Compound, Case, Functional, Remark, Vertical IE [eV], Adiabatic ionization energy (AIE) [eV], Vertical electron affinity [eV], Adiabatic electron affinity (AEA) [eV], VDE (anion) [eV]
gaseous Se(CF3), name: (trifluoromethyl)selenium, r2SCAN-D4//ωB97X-D3(BJ), not checked against measurements, 10.11, 9.88, 2.69, 2.89, 3.04